Calculated properties

According to r²SCAN, orthorhombic ZrTaN3 (zirconium tantalum nitride) (Pnma) has a minimum anti-site pair energy of 0.73 eV.